Computed values

## α-cristobalite SiO2(101) with 4.9 single silanols per nm², reaction O-SiH3* + H2Se → O-SiH2(SeH)* + H2 (co-reactant's ligand exchange; following O-H* + SiH3(NiPr2) → O-SiH3* + HNiPr2; the grafted Si is bonded to one O of the surface), 1.63 nm² cell
transition-state theory on rev-vdW-DF2//r2SCAN+rVV10 results
remark: r2SCAN+rVV10 missed its lab check on barriers
log_10 r for barrier crossing from the gas phase (r in s⁻¹ per unoccupied site, p = 1 Torr, T = 100 °C): -15.9
log_10 r for barrier crossing from the gas phase (r in s⁻¹ per unoccupied site, p = 1 Torr, T = 200 °C): -12.3
log_10 r for barrier crossing from the gas phase (r in s⁻¹ per unoccupied site, p = 1 Torr, T = 300 °C): -9.9
log_10 r for barrier crossing from the gas phase (r in s⁻¹ per unoccupied site, p = 1 Torr, T = 400 °C): -8.2
log10 of the first-order rate constant in s⁻¹ for barrier crossing from the adsorbed state at 100 °C: -10.6
log10 of the first-order rate constant in s⁻¹ for barrier crossing from the adsorbed state at 200 °C: -6.2